Simulation summary

- AlMeCl2 adsorbed on bare anatase TiO2(101), molecular adsorbate, areal density 0.86 nm⁻²: HSE06-D3//r²SCAN+rVV10 (remark: not checked against measurements; counts from the monomer, though the vapour can be largely dimers) adsorption energy (negative if bound) -2.70 eV
- HfCp(NMe2)3 adsorbed on diamond(100)-(2×1), with one H on each dimer atom, molecular adsorbate, areal density 0.99 nm⁻²: ωB97M-V//r²SCAN+rVV10 (remark: not checked against measurements) adsorption energy (negative if bound) -0.96 eV
- benzaldehyde adsorbed on dried amorphous SiO2, with strained, exposed Si and 1.4 free OH per nm², coverage 0.69 per nm², intact: ωB97M-V//r²SCAN+rVV10 (remark: the same calculation in r2SCAN+rVV10 missed its lab check; one small patch, and a learned potential made the glass; the surface is metastable, as it has a lower form; at best metastable, as a reacted form is lower in r2SCAN+rVV10) adsorption energy (negative if bound) -1.44 eV
- O<sub>2</sub>/hydroxylated m-HfO<sub>2</sub>(001), bridging OH density 7.6 nm⁻², molecular adsorbate, areal density 0.95 nm⁻²: ωB97M-V//r²SCAN+rVV10 (remark: not checked against measurements) adsorption energy (negative if bound) -0.19 eV
- AlCl3 on the bare Cu2O(111) surface, coverage 0.81 per nm², intact: RPA@PBEsol//r²SCAN+rVV10 (remark: not checked against measurements; distant slab atoms move, so it may depend on the cell's size; counts from the monomer, though the vapour can be largely dimers; the surface is metastable, as it has a lower form) adsorption energy (negative if bound) -3.37 eV
- atomic Cl adsorbed on fluorinated monoclinic ZrO2(-111), with 18.0 F per nm², at an adsorbate coverage of 0.75 per square nanometre: HSE06-D3//r²SCAN+rVV10 (remark: not checked against measurements; the surface is metastable, as it has a lower form) adsorption energy (negative if bound) -0.35 eV, E<sub>ad</sub> referenced to 0.5 Cl<sub>2</sub> 0.96 eV
- AlCl3/Cl/Si0.5Ge0.5(100)-(2×1) with 1 ML Cl, i.e. one Cl per surface dimer atom, coverage 0.82 per nm², intact: r²SCAN+rVV10 (remark: not checked against measurements; one random arrangement of the alloy; counts from the monomer, though the vapour can be largely dimers) adsorption energy (negative if bound) -0.62 eV
- RuO<sub>4</sub> on the (0001) surface of ruthenium precovered with 11.8 hydrogen atoms per nm², periodic surface cell of 1.02 square nanometres: rev-vdW-DF2 (remark: this method missed its lab check on clean surfaces; it may split as it lands) adsorption energy E<sub>ads</sub> (negative = bound) -3.41 eV
- SiMe3Cl adsorbed on Ge(100)-(2×1), with one OH and one H on each dimer, and every OH on the same side of the row, coverage 0.78 per nm², intact: rev-vdW-DF2//r²SCAN+rVV10 (remark: not checked against measurements; at best metastable, as a reacted form is lower in r2SCAN+rVV10) adsorption energy (negative if bound) -0.48 eV
- MoCl5 adsorbed on hydroxylated wurtzite ZnO(10-10), with 3.0 terminal OH, 3.0 bridging OH and 3.0 H2O per nm², coverage 0.75 per nm², intact: HSE06-D3//r²SCAN+rVV10 (remark: not checked against measurements; at best metastable, as a reacted form is lower in r2SCAN+rVV10; a bond of the surface opens) adsorption energy (negative if bound) -3.04 eV
- HF adsorbed on hydroxylated α-Al<sub>2</sub>O<sub>3</sub>(0001) with 15.3 × 10¹⁴ bridging OH per cm², molecular adsorbate, areal density 0.73 nm⁻²: RPA+rSE@PBEsol//r²SCAN+rVV10 (remark: not checked against measurements) adsorption energy (negative if bound) -0.86 eV
- SiF2 adsorbed on Mo(111): rev-vdW-DF2 (remark: this method missed its lab check) adsorption energy E<sub>ads</sub> (negative = bound) -3.01 eV, ΔE<sub>f</sub> (vs. HF(g), SiH<sub>4</sub>(g), H<sub>2</sub>(g)) -4.10 eV
- OH adsorbed on bare θ-TaN(0001), ending in Ta, coverage 1.12 per nm², intact: r²SCAN+rVV10 (remark: this method missed its lab check; the surface is metastable, as it has a lower form; at best metastable, as a reacted form is lower in r2SCAN+rVV10) adsorption energy (negative if bound) -5.70 eV
- C<sub>2</sub>H<sub>2</sub> on the (111) surface of rhodium precovered with 23.8 boron atoms per nm², periodic surface cell of 1.01 square nanometres: optB88-vdW//rev-vdW-DF2 (remark: the same calculation in rev-vdW-DF2 missed its lab check on clean surfaces; the surface itself rearranges; the layer rearranges into a lower form than its reference; the layer has a lower arrangement that the search missed) adsorption energy E<sub>ads</sub> (negative = bound) -3.48 eV, change in adsorbate binding energy from the clean surface (positive = weakened, negative = strengthened) -0.77 eV
- SF<sub>6</sub> adsorbed on the (0001) face of β-Si<sub>3</sub>N<sub>4</sub> carrying 6.0 × 10¹⁴ cm⁻² OH and 6.0 × 10¹⁴ cm⁻² NH, molecular adsorbate, areal density 0.67 nm⁻²: HSE06-D3//r²SCAN+rVV10 (remark: not checked against measurements; the surface is metastable, as it has a lower form) adsorption energy (negative if bound) -0.24 eV
- HF on hydroxylated β-phase Ga<sub>2</sub>O<sub>3</sub>(010), 5.8 terminal and 5.8 bridging OH per nm², molecular adsorbate, areal density 0.73 nm⁻²: RPA+rSE@PBEsol//r²SCAN+rVV10 (remark: not checked against measurements; at best metastable, as a reacted form is lower in r2SCAN+rVV10) adsorption energy (negative if bound) -0.73 eV
- AlCl3 on the AlN(0001) surface with 3/4 ML NH2 and 1/4 ML NH3 on the top Al atoms, coverage 1.00 per nm², intact: RPA+rSE@PBEsol//r²SCAN+rVV10 (remark: not checked against measurements; the slab has an unscreened polarization field; counts from the monomer, though the vapour can be largely dimers) adsorption energy (negative if bound) -2.37 eV
- GaEt3 adsorbed on bare Cu(111), molecular adsorbate, areal density 1.14 nm⁻²: r²SCAN+rVV10 (remark: this method missed its lab check) adsorption energy (negative if bound) -1.29 eV
- MeOH adsorbed on Si(100)-(2×1), with one NH2 and one H on each dimer, and every NH2 on the same side of the row, molecular adsorbate, areal density 0.85 nm⁻²: rev-vdW-DF2//r²SCAN+rVV10 (remark: not checked against measurements) adsorption energy (negative if bound) -0.59 eV
- SiH<sub>3</sub>N(CH<sub>3</sub>)<sub>2</sub> adsorbed on Si-terminated CoSi<sub>2</sub>(111) with 16.1 × 10¹⁴ atoms/cm² of predeposited Si, periodic surface cell of 1.12 square nanometres: rev-vdW-DF2 (remark: this method missed its lab check on clean surfaces) adsorption energy E<sub>ads</sub> (negative = bound) -0.78 eV, change in adsorbate binding energy from the clean surface (positive = weakened, negative = strengthened) 0.23 eV
- MoF3 adsorbed on Mo/Si-terminated tetragonal MoSi2(110): optB88-vdW//rev-vdW-DF2 (remark: the same calculation in rev-vdW-DF2 missed its lab check) adsorption energy E<sub>ads</sub> (negative = bound) -4.00 eV, ΔE<sub>f</sub> (vs. Mo(s), HF(g), H<sub>2</sub>(g)) -2.83 eV
- H<sub>2</sub>O* on the Mo/N-terminated β-Mo<sub>2</sub>N(001) surface: r²SCAN+rVV10//rev-vdW-DF2 (remark: the same calculation in rev-vdW-DF2 missed its lab check) adsorption energy E<sub>ads</sub> (negative = bound) -0.92 eV
- CO adsorbate on the clean (111) surface of iridium, molecular adsorbate, areal density 0.98 nm⁻²: RPA@PBEsol//r²SCAN+rVV10 adsorption energy (negative if bound) -1.62 eV
- F adatom on NH<sub>2</sub>/H-terminated GaN(10-10) (one NH<sub>2</sub> per top Ga, one H per top N), at an adsorbate coverage of 1.01 per square nanometre: r²SCAN+rVV10 (remark: not checked against measurements; at best metastable, as a reacted form is lower in r2SCAN+rVV10) adsorption energy (negative if bound) -2.47 eV, E<sub>ad</sub> referenced to 0.5 F<sub>2</sub> -1.61 eV
- RuCp2 adsorbed on a free monolayer of WSe2, molecular adsorbate, areal density 0.66 nm⁻²: HSE06-D3//r²SCAN+rVV10 (remark: not checked against measurements) adsorption energy (negative if bound) -0.75 eV
- hexafluoroacetylacetone (enol) adsorbed on 4H-SiC(0001), with one H on each top Si atom, molecular adsorbate, areal density 1.02 nm⁻²: RPBE-D3//r²SCAN+rVV10 (remark: not checked against measurements) adsorption energy (negative if bound) -0.35 eV